First-principles data

harmonic transition-state theory on RPBE//rev-vdW-DF2 predicts that the surface dissociation step Ti(NH)Br* + * → Ti(NH)* + Br* on N/Ti-terminated TiN(100) has a lg(k_fwd/s⁻¹) at 200 °C of -1.1, a lg(k_fwd/s⁻¹) at 300 °C of 1.3, a lg(k_fwd/s⁻¹) at 400 °C of 3.0 and a log10 kb (s⁻¹ per site, unit coverages) at 300 °C of 12.4.
harmonic transition-state theory on RPBE//rev-vdW-DF2 gives the CCHCCHCH(C)O + O → CCHCCCH(C)O + OH reaction with all species adsorbed on Ru(101̄5) a log10 of the forward reaction rate per site in s⁻¹ at unit coverages and 200 °C of -4.5, a log10 of the forward reaction rate per site in s⁻¹ at unit coverages and 300 °C of -1.3, a log10 of the forward reaction rate per site in s⁻¹ at unit coverages and 400 °C of 1.0 and a log10 kb (s⁻¹ per site, unit coverages) at 300 °C of 2.8.
harmonic transition-state theory on optB88-vdW//rev-vdW-DF2 predicts that WOI* → WO* + I* on the Si-terminated tetragonal WSi₂(112) surface (remark: the same calculation in rev-vdW-DF2 missed its lab check on barriers; the surface itself rearranges) has a lg(k_fwd/s⁻¹) at 200 °C of 6.1, a lg(k_fwd/s⁻¹) at 300 °C of 7.2, a lg(k_fwd/s⁻¹) at 400 °C of 8.0 and a log10 kb (s⁻¹ per site, unit coverages) at 300 °C of 8.1.
harmonic transition-state theory on r²SCAN+rVV10//rev-vdW-DF2 gives the RhHF₅ + H → RhF₅ + H₂ reaction with all species adsorbed on Rh(111) (remark: the same calculation in rev-vdW-DF2 missed its lab check on barriers; only an estimate, as no saddle converged; the slab's lower magnetic state isn't used) a log10 of the forward reaction rate per site in s⁻¹ at unit coverages and 200 °C of 6.2, a log10 of the forward reaction rate per site in s⁻¹ at unit coverages and 300 °C of 7.4, a log10 of the forward reaction rate per site in s⁻¹ at unit coverages and 400 °C of 8.3 and a log10 kb (s⁻¹ per site, unit coverages) at 300 °C of 4.1.
harmonic transition-state theory on optB88-vdW//rev-vdW-DF2 predicts that the reaction Ir(cyclo[CH2CHCHCHCHCH])(MeCp)* → Ir(MeCp)* + cyclo[CH2CHCHCHCHCH]* on Ir(111) (remark: the same calculation in rev-vdW-DF2 missed its lab check on barriers; the barrier may be far too high, as the path may not begin at the reactant's lowest pose) has a lg(k_fwd/s⁻¹) at 200 °C of 6.8, a lg(k_fwd/s⁻¹) at 300 °C of 8.0, a lg(k_fwd/s⁻¹) at 400 °C of 8.9 and a log10 kb (s⁻¹ per site, unit coverages) at 300 °C of -0.9.
harmonic transition-state theory on rev-vdW-DF2 gives cleavage of Rh(CH₂CHCH₂)₃* into Rh(CH₂CHCH₂)₂* and CH₂CHCH₂* on MnP-type RhSi(011) terminated by Si (axis convention b < a < c) (remark: this method missed its lab check on barriers; no saddle, and the path may rise further) a lg(k_fwd/s⁻¹) at 200 °C of 10.0, a lg(k_fwd/s⁻¹) at 300 °C of 10.5, a lg(k_fwd/s⁻¹) at 400 °C of 10.9, a log10 kb (s⁻¹ per site, unit coverages) at 300 °C of -8.7 and a log₁₀ of the surface reaction probability per collision from the gas phase at 300 °C of 0.0.
harmonic transition-state theory on rev-vdW-DF2 predicts that the surface step NH₃* + O* → NH₂* + OH* on the Al/Rh-terminated (110) face of RhAl (remark: this method missed its lab check on barriers) has a log10 of the forward reaction rate per site in s⁻¹ at unit coverages and 200 °C of 4.6, a log10 of the forward reaction rate per site in s⁻¹ at unit coverages and 300 °C of 5.8, a log10 of the forward reaction rate per site in s⁻¹ at unit coverages and 400 °C of 6.8 and a log10 kb (s⁻¹ per site, unit coverages) at 300 °C of 8.5.
harmonic transition-state theory on r²SCAN+rVV10//rev-vdW-DF2 predicts that the reaction Cu(iPr-amd)* → Cu(CH3CH(CH2)NC(CH3)NCH(CH3)CH3)* + H* on Al-terminated θ-CuAl2(001) precovered with 15.9 Al per nm² (1.83 nm² cell, iPr-amd: N,N'-diisopropylacetamidinate) (remark: the same calculation in rev-vdW-DF2 missed its lab check on clean surfaces' barriers; may be too fast, as any rise to the separated fragments isn't counted) has a lg(k_fwd/s⁻¹) at 200 °C of -6.1, a lg(k_fwd/s⁻¹) at 300 °C of -2.8, a lg(k_fwd/s⁻¹) at 400 °C of -0.5 and a log₁₀ of the surface reaction probability per collision from the gas phase at 300 °C of 0.0.
harmonic transition-state theory on optB88-vdW//rev-vdW-DF2 gives the O-transfer step from adsorbed CF₂O to the Co(0001) surface, CF₂O* → CF₂* + O* (remark: the same calculation in rev-vdW-DF2 missed its lab check on barriers) a lg(k_fwd/s⁻¹) at 200 °C of 6.3, a lg(k_fwd/s⁻¹) at 300 °C of 7.5, a lg(k_fwd/s⁻¹) at 400 °C of 8.3, a log10 kb (s⁻¹ per site, unit coverages) at 300 °C of 4.3 and a log₁₀ of the surface reaction probability per collision from the gas phase at 300 °C of -4.7.
harmonic transition-state theory on RPBE//rev-vdW-DF2 predicts that the reaction COOH* → CO* + OH* on Pt(111) has a lg(k_fwd/s⁻¹) at 200 °C of 7.7, a lg(k_fwd/s⁻¹) at 300 °C of 8.7, a lg(k_fwd/s⁻¹) at 400 °C of 9.5 and a log10 kb (s⁻¹ per site, unit coverages) at 300 °C of 9.9.
harmonic transition-state theory on r²SCAN+rVV10//rev-vdW-DF2 gives the reaction CH2N* → HCN* + H* on Si-terminated NiSi2(111) (remark: the same calculation in rev-vdW-DF2 missed its lab check on barriers; the barrier may be too low, as DFT didn't follow the whole path) a lg(k_fwd/s⁻¹) at 200 °C of 0.7, a lg(k_fwd/s⁻¹) at 300 °C of 2.9, a lg(k_fwd/s⁻¹) at 400 °C of 4.4 and a log10 kb (s⁻¹ per site, unit coverages) at 300 °C of 7.6.
harmonic transition-state theory on rev-vdW-DF2 gives CO* → C* + O* on Al/Co-terminated CoAl(110) (remark: this method missed its lab check on barriers) a lg(k_fwd/s⁻¹) at 200 °C of -8.1, a lg(k_fwd/s⁻¹) at 300 °C of -4.6, a lg(k_fwd/s⁻¹) at 400 °C of -2.2, a log10 kb (s⁻¹ per site, unit coverages) at 300 °C of -0.1 and a log₁₀ of the surface reaction probability per collision from the gas phase at 300 °C of -0.9.